Simulation summary

## ScTiRuO6 (P312)
r²SCAN+U results
bulk modulus: 186 GPa

## CsCoO2 (I-42d)
r²SCAN+U results
density: 5.20 g/cm³